Relaxed structures from a DFT study of W(CO)6 adsorbed on 4H-SiC(0001), with one H on each top Si atom

They can include metastable forms and reference structures, such as a clean host or a free molecule. Learned potentials proposed many of the starting structures, and made any amorphous part.

A slab (C54H24O6Si48W), relaxed in r2SCAN+rVV10 with the first 36 atoms held:
133
Lattice="10.6518 0 0 -5.3259 9.2248 0 0 0 32" pbc="T T F"
H 0 0 5
H 5.326 0 5
H 2.663 1.537 5
H 7.989 1.537 5
H 0 3.075 5
H 5.326 3.075 5
H -2.663 4.612 5
H 2.663 4.612 5
H 0 6.15 5
H 5.326 6.15 5
H -2.663 7.687 5
H 2.663 7.687 5
C 0 0 6.098
C 5.326 0 6.098
C 2.663 1.537 6.098
C 7.989 1.537 6.098
C 0 3.075 6.098
C 5.326 3.075 6.098
C -2.663 4.612 6.098
C 2.663 4.612 6.098
C 0 6.15 6.098
C 5.326 6.15 6.098
C -2.663 7.687 6.098
C 2.663 7.687 6.098
Si 3.551 0 6.729
Si 8.877 0 6.729
Si 0.888 1.537 6.729
Si 6.213 1.537 6.729
Si -1.775 3.075 6.729
Si 3.551 3.075 6.729
Si 0.888 4.612 6.729
Si 6.213 4.612 6.729
Si -1.775 6.15 6.729
Si 3.551 6.15 6.729
Si -4.438 7.687 6.729
Si 0.888 7.687 6.729
C 3.551 0 8.617
C 8.877 0 8.617
C 0.888 1.537 8.617
C 6.214 1.537 8.617
C -1.775 3.075 8.617
C 3.551 3.075 8.617
C 0.888 4.612 8.617
C 6.214 4.612 8.617
C -1.775 6.15 8.617
C 3.551 6.15 8.617
C -4.438 7.687 8.617
C 0.888 7.687 8.617
Si 0 0 9.246
Si 5.326 0 9.246
Si 2.663 1.538 9.246
Si 7.989 1.537 9.246
Si 0 3.075 9.246
Si 5.326 3.075 9.246
Si -2.663 4.612 9.246
Si 2.663 4.612 9.246
Si 0 6.15 9.245
Si 5.326 6.15 9.246
Si -2.663 7.687 9.246
Si 2.663 7.687 9.246
C 0 0 11.129
C 5.326 0 11.129
C 2.663 1.538 11.129
C 7.989 1.537 11.129
C 0 3.075 11.13
C 5.326 3.075 11.129
C -2.663 4.612 11.129
C 2.663 4.612 11.13
C 0 6.15 11.128
C 5.326 6.15 11.129
C -2.663 7.687 11.129
C 2.663 7.687 11.13
Si 1.775 0 11.764
Si 7.101 0 11.765
Si -0.888 1.537 11.764
Si 4.438 1.538 11.764
Si 1.775 3.075 11.765
Si 7.101 3.075 11.764
Si -0.887 4.612 11.763
Si 4.439 4.612 11.764
Si -3.55 6.15 11.765
Si 1.775 6.15 11.763
Si -0.888 7.687 11.763
Si 4.439 7.687 11.764
C 1.775 0.001 13.655
C 7.101 0 13.658
C 4.438 1.538 13.655
C 9.763 1.537 13.655
C 1.775 3.075 13.658
C 7.101 3.074 13.656
C -0.887 4.613 13.655
C 4.439 4.613 13.656
C 1.775 6.15 13.655
C -3.55 6.15 13.658
C -0.887 7.687 13.655
C 4.439 7.687 13.656
Si 0 0 14.273
Si 5.324 0.001 14.272
Si 2.663 1.538 14.274
Si 7.989 1.537 14.274
Si -0.002 3.075 14.272
Si 5.326 3.075 14.273
Si -2.663 4.611 14.272
Si 2.664 4.613 14.273
Si 0 6.15 14.27
Si 5.326 6.15 14.275
Si -2.663 7.689 14.272
Si 2.664 7.686 14.273
H 0 0 15.764
H 5.315 0.001 15.761
H 2.663 1.537 15.765
H 7.989 1.538 15.765
H -0.01 3.074 15.761
H 5.326 3.075 15.764
H -2.658 4.604 15.762
H 2.668 4.62 15.762
H -0.001 6.151 15.765
H 5.325 6.15 15.765
H -2.658 7.697 15.76
H 2.668 7.68 15.762
O 1.272 3.885 18.09
O -2.716 6.191 18.087
O 1.293 8.482 18.097
C 0.788 4.719 18.703
C -1.751 6.192 18.698
C 0.801 7.65 18.707
W -0.06 6.187 19.856
C -0.907 4.745 21.038
C -0.892 7.636 21.04
C 1.603 6.18 21.052
O -1.381 3.943 21.699
O 2.528 6.177 21.722
O -1.354 8.443 21.704

A slab (C54H24O6Si48W), relaxed in r2SCAN+rVV10 with the first 36 atoms held:
133
Lattice="10.6518 0 0 -5.3259 9.2248 0 0 0 32" pbc="T T F"
H 0 0 5
H 5.326 0 5
H 2.663 1.537 5
H 7.989 1.537 5
H 0 3.075 5
H 5.326 3.075 5
H -2.663 4.612 5
H 2.663 4.612 5
H 0 6.15 5
H 5.326 6.15 5
H -2.663 7.687 5
H 2.663 7.687 5
C 0 0 6.098
C 5.326 0 6.098
C 2.663 1.537 6.098
C 7.989 1.537 6.098
C 0 3.075 6.098
C 5.326 3.075 6.098
C -2.663 4.612 6.098
C 2.663 4.612 6.098
C 0 6.15 6.098
C 5.326 6.15 6.098
C -2.663 7.687 6.098
C 2.663 7.687 6.098
Si 3.551 0 6.729
Si 8.877 0 6.729
Si 0.888 1.537 6.729
Si 6.213 1.537 6.729
Si -1.775 3.075 6.729
Si 3.551 3.075 6.729
Si 0.888 4.612 6.729
Si 6.213 4.612 6.729
Si -1.775 6.15 6.729
Si 3.551 6.15 6.729
Si -4.438 7.687 6.729
Si 0.888 7.687 6.729
C 3.551 0 8.617
C 8.877 0 8.617
C 0.888 1.537 8.617
C 6.214 1.538 8.617
C -1.775 3.075 8.617
C 3.551 3.075 8.617
C 0.888 4.612 8.617
C 6.213 4.612 8.617
C -1.775 6.15 8.617
C 3.551 6.15 8.617
C -4.438 7.687 8.617
C 0.888 7.688 8.617
Si 0 0 9.246
Si 5.326 0 9.245
Si 2.663 1.537 9.245
Si 7.989 1.538 9.246
Si 0 3.075 9.245
Si 5.326 3.075 9.246
Si -2.663 4.613 9.245
Si 2.663 4.613 9.246
Si 0 6.15 9.245
Si 5.326 6.15 9.246
Si -2.663 7.687 9.246
Si 2.663 7.687 9.246
C 0 0 11.13
C 5.326 0.001 11.129
C 2.663 1.537 11.129
C 7.989 1.538 11.129
C 0 3.075 11.128
C 5.326 3.075 11.129
C -2.663 4.613 11.128
C 2.663 4.613 11.129
C 0 6.15 11.128
C 5.326 6.15 11.13
C -2.663 7.688 11.129
C 2.663 7.687 11.13
Si 1.775 0 11.764
Si 7.101 0 11.764
Si -0.887 1.538 11.765
Si 4.438 1.538 11.764
Si 1.776 3.075 11.762
Si 7.101 3.075 11.762
Si -0.887 4.612 11.761
Si 4.439 4.613 11.764
Si -3.55 6.15 11.765
Si 1.775 6.15 11.765
Si -0.887 7.688 11.762
Si 4.439 7.688 11.766
C 1.775 0.001 13.655
C 7.102 0 13.656
C -0.887 1.539 13.658
C 4.438 1.538 13.657
C 1.776 3.075 13.653
C 7.101 3.075 13.654
C -0.888 4.613 13.651
C 4.439 4.613 13.656
C -3.55 6.15 13.659
C 1.775 6.15 13.659
C -0.887 7.688 13.652
C 4.439 7.688 13.658
Si 0 0 14.276
Si 5.327 -0.001 14.272
Si 2.662 1.538 14.272
Si 7.988 1.538 14.273
Si 0.002 3.078 14.269
Si 5.326 3.076 14.272
Si -2.661 4.61 14.269
Si 2.663 4.611 14.273
Si -0.003 6.15 14.268
Si 5.326 6.15 14.276
Si -2.662 7.689 14.272
Si 2.663 7.688 14.276
H 0.003 0.001 15.766
H 2.659 1.54 15.763
H 7.982 1.54 15.763
H 0.008 3.09 15.759
H 5.329 3.077 15.764
H -2.652 4.598 15.76
H 2.665 4.604 15.763
H -0.021 6.149 15.758
H 5.325 6.148 15.767
H -2.655 7.697 15.761
H 2.662 7.691 15.766
H 0 9.221 15.763
O 1.522 5.857 18.078
O -3.117 6.231 18.069
O -1.135 2.083 18.157
C -1.051 3.06 18.745
C 0.638 5.465 18.688
C -2.308 5.706 18.682
W -0.904 4.779 19.852
C -0.766 6.482 20.98
C 0.464 3.861 21.068
C 8.246 4.107 21.07
O -0.694 7.433 21.609
O 1.221 3.347 21.752
O 7.413 3.733 21.757

A slab (C54H24O6Si48W), relaxed in r2SCAN+rVV10 with the first 36 atoms held:
133
Lattice="10.6518 0 0 -5.3259 9.2248 0 0 0 32" pbc="T T F"
H 0 0 5
H 5.326 0 5
H 2.663 1.537 5
H 7.989 1.537 5
H 0 3.075 5
H 5.326 3.075 5
H -2.663 4.612 5
H 2.663 4.612 5
H 0 6.15 5
H 5.326 6.15 5
H -2.663 7.687 5
H 2.663 7.687 5
C 0 0 6.098
C 5.326 0 6.098
C 2.663 1.537 6.098
C 7.989 1.537 6.098
C 0 3.075 6.098
C 5.326 3.075 6.098
C -2.663 4.612 6.098
C 2.663 4.612 6.098
C 0 6.15 6.098
C 5.326 6.15 6.098
C -2.663 7.687 6.098
C 2.663 7.687 6.098
Si 3.551 0 6.729
Si 8.877 0 6.729
Si 0.888 1.537 6.729
Si 6.213 1.537 6.729
Si -1.775 3.075 6.729
Si 3.551 3.075 6.729
Si 0.888 4.612 6.729
Si 6.213 4.612 6.729
Si -1.775 6.15 6.729
Si 3.551 6.15 6.729
Si -4.438 7.687 6.729
Si 0.888 7.687 6.729
C 3.551 0 8.617
C 8.877 0 8.617
C 0.888 1.537 8.617
C 6.214 1.537 8.617
C -1.775 3.075 8.617
C 3.551 3.075 8.617
C 0.888 4.612 8.617
C 6.214 4.612 8.617
C -1.775 6.15 8.617
C 3.551 6.15 8.617
C -4.438 7.687 8.617
C 0.888 7.687 8.617
Si 0 0 9.246
Si 5.326 -0.001 9.245
Si 2.663 1.537 9.245
Si 7.989 1.537 9.245
Si 0 3.075 9.245
Si 5.326 3.075 9.245
Si -2.663 4.612 9.245
Si 2.663 4.612 9.245
Si 0 6.15 9.245
Si 5.326 6.149 9.246
Si -2.663 7.687 9.246
Si 2.664 7.687 9.245
C 0 0 11.129
C 5.327 -0.001 11.128
C 2.663 1.537 11.129
C 7.989 1.538 11.128
C 0 3.074 11.129
C 5.326 3.075 11.129
C -2.663 4.612 11.129
C 2.664 4.612 11.128
C 0 6.15 11.128
C 5.327 6.149 11.129
C -2.663 7.687 11.129
C 2.664 7.687 11.128
Si 1.776 -0.001 11.764
Si 7.103 0 11.762
Si -0.887 1.537 11.763
Si 4.438 1.536 11.762
Si 1.776 3.075 11.763
Si 7.101 3.075 11.762
Si -0.887 4.612 11.762
Si 4.439 4.612 11.764
Si -3.55 6.15 11.764
Si 1.776 6.149 11.762
Si -0.887 7.687 11.763
Si 4.439 7.687 11.764
C 1.775 0 13.656
C 7.103 0 13.653
C -0.887 1.537 13.656
C 4.439 1.536 13.654
C 1.776 3.075 13.654
C 7.101 3.075 13.654
C -0.887 4.612 13.654
C 4.439 4.612 13.656
C -3.55 6.15 13.656
C 1.776 6.149 13.653
C -0.887 7.687 13.656
C 4.439 7.686 13.656
Si 0 -0.001 14.275
Si 5.329 -0.001 14.268
Si 2.663 1.537 14.272
Si 7.988 1.539 14.269
Si 0.001 3.075 14.271
Si 5.325 3.073 14.269
Si -2.662 4.613 14.272
Si 2.663 4.612 14.271
Si 0.001 6.149 14.271
Si 5.327 6.149 14.275
Si -2.662 7.687 14.275
Si 2.663 7.686 14.271
H 0 0 15.765
H 5.342 0 15.758
H 2.663 1.543 15.761
H 7.981 1.547 15.76
H 0 3.076 15.762
H 5.32 3.063 15.759
H -2.655 4.611 15.76
H 2.663 4.612 15.762
H 0.002 6.149 15.762
H 5.326 6.148 15.765
H -2.661 7.687 15.765
H 2.657 7.681 15.759
O 3.85 0.361 18.102
O 6.542 4.106 18.108
O 3.129 9.138 18.078
C 7.665 0.468 18.69
C 4.736 0.756 18.706
C 6.451 3.14 18.712
W 6.289 1.445 19.852
C 7.819 2.118 21.035
C 0.804 8.996 21.022
C 4.939 2.41 21.053
O 8.674 2.49 21.696
O 4.186 2.947 21.723
O 0.715 8.063 21.674
